DFT results

Formula	System	Theory	Length of the new Si-Si bond in the product [Å]	new H-Si bond length in the product [angstrom]
Si(110) (rest of the surface covered with H)	reaction Si3H8(g) → Si3H7* + H* (dissociative adsorption) at two bonded surface atoms (bare Si and bare Si), A_cell = 1.25 nm²	r2SCAN+rVV10	2.36	1.49